At the optB88-vdW level, Bi substituting for Si (site 4 of 4) in Ti3PdSi4 (Pm) (6.25% Bi) shows a density of states within about 0.4 eV of the Fermi level of 0.551 states/eV per atom. According to DFT (PBEsol), PtPdGe2 (Pmn2_1) has a density of states within about 0.4 eV of the Fermi level of 0.277 states/eV per atom and an energy of mixing from PtGe and PdGe in the Pnma structure of -11.16 meV/atom. At the DFT (PBEsol) level, Sn2GeSi3N8 (R3m) shows a lattice constant a of 5.808 Å, a lattice constant c of 14.60 Å, a density of 5.914 g/cm³, a mean distance to the nearest neighbour of 1.921 Å and a mean distance from Sn to its 4 nearest neighbours of 2.059 Å. According to r2SCAN meta-GGA, the (11-20) surface of InBP2 (R3m) (film thickness 3.6 Å) has a mean distance to the nearest neighbour of 2.036 Å, a distance between the film's outermost nuclei of 2.663 Å and a shortest distance between two atoms of 1.863 Å. According to DFT (PBEsol), Cu substituting for Ni in CoPtNi (P3m1) (11.1% Cu) has a density of states within about 0.4 eV of the Fermi level of 1.173 states/eV per atom, a spin polarisation near the Fermi level of -64.40 %, a net spin moment of the cell of 23.4 μB and a largest spin moment on one atom of 1.807 μB. According to PBE+D3(BJ), 4Hc-TaSe2 (P63mc) has a lattice constant a of 3.425 Å, a lattice constant c of 24.77 Å, a density of 8.944 g/cm³, a mean distance to the nearest neighbour of 2.593 Å and a mean spacing of the layers of 6.192 Å. As measured, it has a = 3.434 Å (4Hc). As measured, TaSe2 (2H, P63/mmc) has a density of 8.66 g/cm³. According to Stillinger-Weber (force field), Zn4TeSeS2 (P-42m) has a volume of 22.8 Å³/atom. At the PBE0@PBE level, the (100) surface of rutile GeO2 (P42/mnm) (11.1 Å film) shows a calculated band gap of 4.67 eV. Experiment gives bulk GeO2 (rutile, P42/mnm) an optical gap of 5.35 eV (direct-allowed transition). At the DFT (PBEsol) level, the (110) surface of B2 NiBe (film thickness 5.5 Å) shows a surface energy of 2.60 J/m2. According to DFT (PBEsol), the Cu_Zn defect (site 1 of 5) in Zn5MgS3Se3 (P3m1) (1 out of 15) has a lattice constant a of 3.903 Å, a lattice constant c of 19.31 Å, a mean distance from the doped site to its 4 nearest neighbours of 2.349 Å and a change in volume per atom of -0.678 %. According to r2SCAN meta-GGA, MgCaSr2C4O12 (Pm) has a formation energy of -2.38 eV/atom. According to PET-OMAD-S (machine-learned potential), Ta3Nb2VN6 (P31m) has a shear modulus (Hill average) of 164.1 GPa, a Young's modulus (Hill average) of 413.2 GPa, an elastic constant C11 of 465.7 GPa, an elastic constant C12 of 211.4 GPa, an elastic constant C13 of 154.1 GPa and an elastic constant C33 of 603.9 GPa. According to PBE+D3(BJ), the Cu_i^0 defect in Al2GaP2As (P3m1) (supercell of 24 atoms) (remark: doubtful) has a net spin moment of the cell of 0.188 μB and a largest spin moment on one atom of 0.031 μB. At the DFT (PBEsol) level, a neutral Zn vacancy in rock-salt ZnO (Fm-3m) (54-atom cell) (remark: doubtful: the moment doesn't fit the electron count, so bands are partly filled on this k-mesh) shows a net spin moment of the cell of 1.728 μB and a largest spin moment on one atom of 0.065 μB. At the PW91 level, the (10-10) surface of HfN (P63/mmc) (5.4 Å film) (remark: doubtful: it includes the strain energy of another functional's geometry) shows a surface energy of 2.12 J/m2. According to r2SCAN meta-GGA, the (001) surface of rock-salt SnSe (Fm-3m) (12.0 Å film) has a surface energy of 0.10 J/m2. According to DFT (PBEsol), a film, in (11-20) orientation, of NiAs (nickel arsenide) (approx. thickness 7 Å, Mn instead of the outermost Ni) has a density of states within about 0.2 eV of the Fermi level of 0.753 states/eV per atom, a spin polarisation near the Fermi level of -20.43 % and a largest spin moment on one atom of 3.247 μB. At the DFT (PBEsol) level, SnGe2 (P-3m1) shows a lattice constant a of 4.223 Å and a lattice constant c of 10.36 Å. According to vdW-DF, the (110) surface of AlNiReLu (F-43m) (film thickness 8.9 Å) has a density of states within about 0.2 eV of the Fermi level of 1.006 states/eV per atom. At the DFT (PBE) level, HgSc3NaSb2As2 (Cmm2) shows a shear modulus (Hill average) of 11.73 GPa, a Young's modulus (Hill average) of 32.12 GPa, a highest zone-centre vibration of the computed cell of 272.9 cm⁻¹ and an energy of mixing from NaSc3HgSb4 and NaSc3HgAs4 in the P-43m structure of 1.254 meV/atom. At the DFT (PBE) level, the (110) surface of zinc-blende AlP (F-43m) (5.8 Å film) shows a calculated band gap of 0.44 eV. As measured, bulk AlP (F-43m) has a band gap of 2.45 eV (300 K, indirect). At the DFT-LDA level, the N_O defect (site 3 of 3) in SrHfO3 (strontium hafnate) (Cmcm) (N doping level: 8.33%) shows a net spin moment of the cell of 1 μB and a largest spin moment on one atom of 0.578 μB. At the r2SCAN meta-GGA level, Cd substituting for In (next to 1 P and 3 Sb) in In2PSb (R3m) (25% Cd) shows a density of states within about 0.4 eV of the Fermi level of 0.215 states/eV per atom. At the GW (G₀W₀@PBE) level, diamond cubic silicon shows a calculated band gap of 1.05 eV. Experiment gives Si (Fd-3m) a band gap of 1.17 eV (indirect).